Q: What does r2SCAN ΔSCF on r2SCAN+rVV10 geometries give for a Zn atom (bonded to 3 O of the surface) of the adsorbed product of the step O-H* + O-ZnMe* → (O)2Zn* + CH4 (earlier: ZnMe2 binds at O-H and loses Me as CH4) on am-SiO₂ with a surface OH concentration of 4.1 per nm² (adsorbed at an areal density of 0.69/nm²) (remark: its lab check passed, but had no case like this; one small patch, and a learned potential made the glass; the surface is metastable, as it has a lower form; its calibration, in a metal, may not carry over; the product may have lower forms)?
A: The Zn 2p3/2 binding energy (referenced to the vacuum level of the adsorbate-free surface, calibrated to one measured line) is 1028.90 eV.

Task: estimate the RPBE//rev-vdW-DF2 result for the reaction SiH3CH3* → SiH2CH3* + H* on Si-terminated MnP-type RhSi(011) (axes b < a < c) precovered with 4.4 CH2CHCH2 per nm² (1.58 nm² cell) (remark: the barrier may be too high, as the path starts above the reactants' lowest state; the saddle is mainly another motion than the bond's breaking; the reactant is unbound in this method, so this means little).
Answer: activation barrier relative to the adsorbed reactant 1.98 eV

Q: What does CCSD(T)//ωB97X-D3(BJ) give for the abstraction reaction Ta(CH₃)₃Cl₂ + F → Ta(CH₂)(CH₃)₂Cl₂ + HF in the gas phase (remark: the same calculation in ωB97M-V missed its lab check on transition metals' reaction enthalpies)?
A: The H(products) − H(reactants) at 298 K is -158.6 kJ mol⁻¹.

Task: estimate the r2SCAN on HSE06 geometries result for a Ni dopant on a Si site (NiSi) in sinoite (disilicon dinitride oxide) (charge +1, spin 5/2, about C1 symmetry, nucleus: Si with 1 O at 1.61 Å and 3 N at 1.71 to 1.74 Å, 3.09 Å from the atom with the most spin, mean of 2 alike) (remark: the isotropic part lacks core polarization).
Answer: A_iso(²⁹Si) 5.08 MHz and silicon-29 dipolar hyperfine coupling constant (A∥ − A_iso)/2 -0.28 MHz

Task: estimate the HSE06 on r2SCAN geometries result for an O atom (bonded to 2 In and 1 Ga; to 1 In and 2 Ga without the defect; 1.81 Å from the defect) at an O vacancy with one H 3.7 Å away (charge -1; as H on metal; the missing O was bonded to 1 In and 2 Ga; the metals nearest to the vacant site are In at 1.5 Å, In at 2.0 Å, In at 2.4 Å, In at 3.3 Å and Ga at 3.3 Å) in amorphous InGaO_x (In/Ga = 1/1) (remark: such values missed their lab check; a learned potential made the glass; it may ionize in a larger cell; metals trap two of the electrons, and in HSE06 such forms are almost never as stable as charge +1).
Answer: ¹⁷O C_Q 5.46 MHz

Task: estimate the r2SCAN on HSE06 geometries result for a Re dopant on a Mg site (ReMg) in MgO (magnesium monoxide) (charge +3, spin 1, about D4h symmetry, nucleus: Mg with 6 O at 2.03 to 2.19 Å, 3.06 Å from the atom with the most spin, mean of 8 alike) (remark: the isotropic part lacks core polarization).
Answer: ²⁵Mg isotropic hyperfine coupling constant -1.20 MHz and anisotropic ²⁵Mg hyperfine coupling constant b (A∥ = a + 2b) -0.19 MHz

Q: What does DFT (r2SCAN) give for an O atom (bonded to 2 Ga and 1 Zn at 1.85 to 2.02 Å) (the lower in coupling of 2 such) in amorphous indium gallium zinc oxide with an atomic ratio of In:Ga:Zn = 1:3:6 (quenched sample no. 5, free of defects) (remark: such values missed their lab check; a learned potential made the glass; the sign means little, as η is near 1)?
A: The ¹⁷O C_Q is 3.22 MHz and the EFG asymmetry parameter η is 0.98.

Task: estimate the HSE06 ΔSCF on r2SCAN geometries result for F on O's site next to F on O's site in wurtzite BeO in P63mc (charge -2, atom: F with 2 Be at 1.52 to 1.68 Å, part of the defect) (remark: such values missed their lab check, which had only other elements).
Answer: ΔEB(F 1s) relative to F_O (q = +1) -4.51 eV